Calculated properties

Task: estimate the ωB97M-V//ωB97X-D3(BJ) result for the gas-phase dissociation BCl(OtBu)⁻ (in loosely held pieces) → BCl⁻ + OtBu (remark: not checked against measurements).
Answer: dissociation energy (T = 0 K) 5.65 eV